Compound & Space group & System & Method & Remark & Result \\
\hline
N_O with added F near the a-Al$_2$O$_3$/a-InGaZnO$_4$ interface & - & 6.5 Å into the amorphous InGaZnO4 from interface 1 & HSE06 & one site in one model; its depth differs with its charge; this method missed its lab check & isotropic N-14 hyperfine coupling of the atom with the most spin (charge state +5) 132.7 MHz \\
α-cristobalite SiO$_2$(101) surface with 4.9 single silanol groups/nm² & - & reaction O-WF5* + MeOH → O-WF4(OMe)* + HF (co-reactant's ligand exchange; following O-H* + WF6 → O-WF5* + HF; the grafted W is bonded to one O of the surface), 1.63 nm² cell & r²SCAN+rVV10 & - & lower bound on the transition state's imaginary frequency 449 cm-1 \\
titanium disilicide (TiSi$_2$) & Cmcm & vacancy-mediated Li diffusion, on Si's site, paired with a vacancy of Si, axes a < c < b & r²SCAN & this method missed its lab check & activation energy of diffusion at a fixed vacancy concentration 1.12 eV \\
rutile magnesium fluoride & P4$_2$/mnm & W interstitial (W$_\text{i}$) & DD-RSH-CAM & a lower state may be missing; spin-orbit coupling matters here, and is left out; less sure for a partly filled d or f shell; the carriers may be the host's own; a charge may not be stable; the host's gap may be too wide; this method missed its lab check & transition level above valence band (+5/+4) 4.57 eV; transition level below conduction band (+5/+4) 9.65 eV \\
first intermediate in the aqueous cleavage of the Si-O bond of Si(CH3)2(OH)-OSiH3 (a cluster model of a low-k organosilicate) by HF with HCl & - & 3 further explicit waters, etchant at 1 mol/L, its parts already together, associative path; at this point: adduct & B3LYP-D4/C-PCM & - & Si-O distance (bond to the leaving group) 1.711 Å; Si-F distance (new bond) 1.710 Å; angle between the new bond and the bond to the leaving group 92 degrees \\
Al$_3$Ni$_2$ & P$\bar{3}$m1 & vacancy-mediated Zr diffusion, on Ni's site, paired with a vacancy of Ni & r²SCAN & this method missed its lab check; an upper bound & activation energy of diffusion at a fixed vacancy concentration 2.08 eV \\
($\bar{1}$11) surface of monoclinic ZrO$_2$, hydroxylated with 4.5 bridging OH per nm² & - & reaction O-H* + Zr(MeCp)2Me(OMe) → O-Zr(MeCp)2Me* + MeOH (first ligand exchange), 1.33 nm² cell & HSE06-D3(BJ)//r²SCAN+rVV10 & not checked against measurements & reaction energy (from the separated reactants to the separated products) -1.34 eV; reaction energy (from the separated reactants to the adsorbed products, before desorption) -1.60 eV; desorption energy of the gaseous product 0.25 eV \\
2H-molybdenum disulphide & - & N–Cl complex (N$_\text{S}$–Cl$_\text{S}$), 2H polytype, at the measured lattice, charge 0, atom: Cl with 3 Mo at 2.52 Å, 1 N at 2.75 Å and 6 S at 3.18 to 3.19 Å, part of the defect & HSE06 ΔSCF on r²SCAN geometries & such values missed their lab check, which had only other elements & core-level Cl 2p binding-energy shift (relative to Cl on S's site at charge +1) -0.95 eV \\
the aqueous cleavage of the Sc-O bond of Sc(OH)2(H2O)-OSi(OH)3 (a cluster model of a silicate of Sc) by F⁻ & - & 3 further explicit waters, etchant at 1 mol/L, a path on which the metal first binds the new group & ωB97M-V/SMD//B3LYP-D4 & this method missed its lab check; includes the metal's uptake of water; the metal may hold too few waters; forms with a further bridge, which can be much lower, were left out & Gibbs energy of the product complex relative to the separated reactants (25 °C) -45.5 kJ/mol \\
In-Ga-Zn oxide (amorphous, 1:1:2 metal atomic ratio) & - & Zn atom (with a share of the trapped electrons; neighbours O at 1.90, 2.02 and 2.09 Å; nearest metal Ga at 2.46 Å; 1.81 Å from the defect) at an O vacancy with one H 2.1 Å away (charge -1; as H on metal; the missing O was bonded to 1 Ga and 3 Zn; the metals nearest to the vacant site are Ga at 1.5 Å, Zn at 1.7 Å, Zn at 1.8 Å, Zn at 2.0 Å and Zn at 3.3 Å) & r²SCAN & a learned potential made the glass; it may ionize in a larger cell; metals trap two of the electrons, and in HSE06 such forms are almost never as stable as charge +1 & gain of s electrons in the atom's sphere (relative to the same atom without the defect) 0.05 \\
cobalt (Co) & P6$_3$/mmc & freestanding 1.19 nm (0001) film, 6 atomic layers, with 9.6 Cl atoms/nm² adsorbed in an ordered layer on the top face & PBEsol & - & density of states at the Fermi level (per atom of the conductor) 0.898 states/(eV atom) \\
amorphous Ga-Zn oxide (Ga:Zn = 1:2) & - & Zn atom (bonded to 4 O; 1.65 Å from the defect) at an O vacancy (charge +2; the missing O was bonded to 1 Ga and 2 Zn; nearest metals Zn at 1.7 Å, Ga at 2.6 Å, Zn at 3.1 Å, Zn at 3.2 Å and Ga at 3.3 Å) & LAK on r²SCAN geometries & such values missed their lab check; a learned potential made the glass & quadrupole coupling C_Q of ⁶⁷Zn -28.5 MHz \\
elementary step H$_2$O(ads) + Br(ads) → HBr(ads) + OH(ads) on tetragonal MoSi$_2$(110) (Mo/Si termination) & - & - & rev-vdW-DF2 & this method missed its lab check & activation barrier from the separately adsorbed reactants 0.87 eV \\
freestanding (101)-oriented tetragonal Hf$_{0.5}$Zr$_{0.5}$O$_2$ (P42/nmc) thin film with a thickness of 6 cation layers & - & indexed on a 3.6 × 3.6 × 5.2 Å cell, Hf and Zr in alternate planes, with 2 H2O taken up on each face, doped with 2 Y for Hf and 1 O vacancy per 45 Å² cell, dopants in the outermost cation layer at the face with the higher vacuum level before doping & PBEsol on r²SCAN+rVV10 geometries & not checked against measurements & solution energy (taking up bixbyite Y2O3 and giving off monoclinic HfO2) -0.577 eV per Y \\
gaseous LaCl2(OEt) & - & name: dichloro(ethoxo)lanthanum & binary-encounter-Bethe (BEB) theory on G0W0 levels//ωB97X-D3(BJ) & not checked against measurements & total electron-impact ionization cross section at 12 eV 0.817 Å²; total electron-impact ionization cross section at 15 eV 3.68 Å²; total electron-impact ionization cross section at 20 eV 8.32 Å²; total electron-impact ionization cross section at 30 eV 14.5 Å²; total electron-impact ionization cross section at 50 eV 19.5 Å²; total electron-impact ionization cross section at 70 eV 20.4 Å² \\
amorphous As2Se3 & - & reaction As-Se + H2 → As-H + H-Se of one molecule with one As-Se bond, at one 2.46 Å bond picked as typical, with the attacked As bonded to 3 Se, and the leaving Se to 1 Se and 1 As at an angle of 108° to the bond & r²SCAN+rVV10 & not checked against measurements; a learned potential made the glass & energy of the molecule beside the bond before it reacts (relative to the free gas and the empty glass) 0.55 eV \\